Calculated properties

- AlIn$_8$As$_9$ (space group R3m, no. 160), far pair: HISS (remark: doubtful: it includes the strain energy of another functional's geometry) pair binding energy (negative = bound) -0.054 eV
- Zr$_8$Zn$_7$Cu (space group Fd$\bar{3}$m, no. 227), far pair: DFT (PBEsol) (remark: doubtful) pair binding energy (negative = bound) 0.018 eV
- Mg$_7$CdRh$_4$ (space group C2, no. 5), middle pair: hybrid DFT (HSE06) (remark: doubtful: it includes the strain energy of another functional's geometry) pair binding energy (negative = bound) 0.025 eV
- In$_9$Ga$_3$SbSe$_{11}$ (space group Cm, no. 8), close pair: r2SCAN+D3(BJ) (remark: doubtful: the reference from which the result counts may be unsound) pair binding energy (negative = bound) -0.294 eV
- Pt$_5$Se$_7$STe$_2$ (space group P$\bar{1}$, no. 2), close pair: PET-MAD-S 1.6 (machine-learned potential) (remark: doubtful: it includes the strain energy of another functional's geometry) pair binding energy (negative = bound) 0.003 eV
- Ge8Ru2AsP7 (space group P1), far pair: HISS (remark: doubtful: it includes the strain energy of another functional's geometry) pair binding energy (negative = bound) 0.002 eV
- ScAg5O9 (space group P1), far pair: DFT (r2SCAN) pair binding energy (negative = bound) -0.156 eV
- Co$_3$Ni$_2$ZnSi$_9$ (space group C2/c, no. 15), far pair: DFT (PBEsol) (remark: doubtful: the cell, or its vacuum, may be too small for this result) pair binding energy (negative = bound) 0.190 eV
- Na$_6$Ca$_3$Ge$_3$Se$_2$Br$_{16}$ (space group P1, no. 1), far pair: PBEsol+D3(BJ) (remark: doubtful: it includes the strain energy of another functional's geometry) pair binding energy (negative = bound) -0.252 eV
- Ni$_7$PdPt$_8$ (space group I4/mmm, no. 139), middle pair: hybrid DFT (HSE06) (remark: doubtful: it includes the strain energy of another functional's geometry) pair binding energy (negative = bound) -0.295 eV
- Cd$_4$AlZn$_7$S$_{12}$ (space group Cm, no. 8), close pair: BEEF-vdW (remark: doubtful: it includes the strain energy of another functional's geometry) pair binding energy (negative = bound) 0.259 eV
- Fr5RbH2Cl4 (space group Cm), middle pair: DFT (PBEsol) (remark: doubtful: the reference from which the result counts may be unsound) pair binding energy (negative = bound) -0.068 eV
- MgAl$_{11}$N$_8$As$_4$ (space group P3m1, no. 156), far pair: OFR2 (remark: doubtful: it includes the strain energy of another functional's geometry) pair binding energy (negative = bound) -0.148 eV
- Mo$_{15}$Si$_2$Sb$_{10}$ (space group Cm, no. 8), middle pair: r2SCAN+SOC (remark: doubtful: it includes the strain energy of another functional's geometry) pair binding energy (negative = bound) -0.102 eV
- AlCo7Si8 (space group P1), close pair: GFN1-xTB (tight binding) (remark: doubtful: it includes the strain energy of another functional's geometry) pair binding energy (negative = bound) 0.496 eV
- Mg$_7$BeC$_{16}$ (space group Immm, no. 71), far pair: DFT (PBEsol) pair binding energy (negative = bound) 1.457 eV
- La$_6$Sc$_3$Pd$_2$Ir$_{10}$Sb$_9$ (space group C2, no. 5), middle pair: r2SCAN+SOC (remark: doubtful: it includes the strain energy of another functional's geometry) pair binding energy (negative = bound) 0.056 eV
- Hf3Ti3TeS5Se6 (space group P31m), middle pair: SevenNet-0 (machine-learned potential) (remark: doubtful: it includes the strain energy of another functional's geometry) pair binding energy (negative = bound) -0.633 eV
- Mg$_2$Zn$_5$FeSe$_4$Te$_4$ (space group Cm, no. 8), close pair: DFT (r2SCAN) (remark: doubtful: the cells may differ in a second way, such as a distortion that only some of them made, so their differences needn't come from the stated change) pair binding energy (negative = bound) -0.393 eV
- Zr$_2$Rh$_{25}$ (space group Immm, no. 71), close pair: HISS (remark: doubtful: it includes the strain energy of another functional's geometry) pair binding energy (negative = bound) 0.389 eV
- CoRh$_7$Al$_8$ (space group I4/mmm, no. 139), close pair: hybrid DFT (HSE06) (remark: doubtful: it includes the strain energy of another functional's geometry) pair binding energy (negative = bound) -0.034 eV
- Sc$_{15}$Mo$_3$N$_{16}$F$_2$ (space group C2, no. 5), middle pair: PET-OMAD-S (machine-learned potential) pair binding energy (negative = bound) 0.812 eV
- K6Pt3Ge2C16N18 (space group P1), far pair: PET-OMAD-S (machine-learned potential) pair binding energy (negative = bound) -1.356 eV
- AuAs$_2$OF$_{11}$ (space group P1, no. 1), close pair: PET-OMat-S (machine-learned potential) (remark: doubtful: it includes the strain energy of another functional's geometry) pair binding energy (negative = bound) 0.609 eV